Simulation summary

C18H16O3 [P-1] / r2SCAN+rVV10 / 2p orbital population per C atom (occupied states): 2.8 / occupied C 2p band centre relative to the VBM: -4.41 eV / 1s orbital population per H atom (occupied states): 0.7 / occupied H 1s band centre relative to the VBM: -5.21 eV / 2p orbital population per O atom (occupied states): 4.6 / occupied O 2p band centre relative to the VBM: -3.86 eV
Sr2CuO2F2 [I4/mmm] / r²SCAN / shortest Cu–O distance: 1.98 Å / shortest Sr–F distance: 2.47 Å
BaZn3V2O8(OH)2 [R-3m] / r²SCAN / dE_g/dP: -29.1 meV/GPa / computed volume deformation potential of the band gap aV: 2.95 eV / computed derivative of the smallest direct gap with respect to ln V: 3.04 eV / K: 101 GPa
C7H13NO8 [P21] / HSE / computed band gap: 6.15 eV
Zr2Ru5B2P [P4/mbm] / r²SCAN / shortest Ru–B distance: 2.22 Å / shortest Ru–P distance: 2.53 Å / shortest Zr–B distance: 2.63 Å
Tl2MnSb2S6 [C2/m] / r2SCAN+rVV10 / plasma frequency ωp: 1.82 eV / rms electron group velocity at EF: 2.75 ×10⁵ m/s / electrical resistivity times electron MFP: 43.8 ×10⁻¹⁶ Ω m² / min. plasma freq.: 1.61 eV / ħω_p (max): 2.05 eV / ρ0λ along the best axis: 35.9 ×10⁻¹⁶ Ω m²
potassium calcium beryllium chloride (KCaBeCl5) [C2/c] / r2SCAN+rVV10 / conduction-band density-of-states effective mass: 0.60 m_e / effective density of states in the conduction band at room temperature: 1.2e+19 per cm³ / energy separation between the two lowest conduction bands: 0.13 eV / effective hole mass: 6.0 m_e / hole DOS effective mass: 9.1 m_e / effective density of states in the valence band at room temperature: 6.8e+20 per cm³
Li2ScAsSe4 [P2/m] / r²SCAN / energy separation ΔE to the next valence band: 0.98 eV